First-principles data

tetragonal CrPd8 in I4/mmm, (100)-oriented surface, t_film = 12.3 Å by HSE06 (remark: not the ground state) → magnetic moment per atom 0.2 Bohr magnetons per atom